First-principles data

Q: What does r²SCAN give for Hf6PtSn (P-3, #147)?
A: The atomic volume is 20.4 A^3/atom.

Q: What does GGA-PBEsol give for Pb3Mg2S5 (C2/m)?
A: The atomic volume is 22.6 A^3/atom.